Simulation summary

We ran BEEF-vdW on rev-vdW-DF2 geometries on an ordered monolayer of the phosphonic acid C6H2F5O3P (R-PO(OH)2 → RPO3H* + ½ H2, R = pentafluorophenyl) on bare Ru(0001) substrate (coverage 2.65 molecules nm⁻², 1 per surface cell) (remark: this kind of calculation missed its lab check; such changes were mostly too negative) and found that its ΔΦ is -0.55 eV.

When an ordered monolayer of the thiol C6H6S (R-SH → RS* + H*, R = phenyl, H* on a surface anion) on bare GaN(10-10) (4.06 molecules per nm², 2 per cell) is calculated with BEEF-vdW on rev-vdW-DF2 geometries (remark: this kind of calculation missed its lab check; such changes were mostly too negative), the ΔΦ (vacuum level shift, no band bending) is -0.57 eV.

When an ordered monolayer of the amine C4H11N (R-NH2 → RNH2*, R = butyl) on bare NiAl(110) (4.33 molecules per nm², 1 per cell) is calculated with rev-vdW-DF2 (remark: this kind of calculation missed its lab check; such changes were mostly too negative), the ΔΦ is -2.89 eV.

We ran optB88-vdW on rev-vdW-DF2 geometries on an ordered monolayer of the carboxylic acid C8H8O2 (R-COOH → RCOO* + ½ H2, R = benzyl) on bare W(110) (4.04 molecules per nm², 2 per cell) (remark: this kind of calculation missed its lab check; such changes were mostly too negative; noisy by about 0.05 eV) and found that its ΔΦ is -1.77 eV.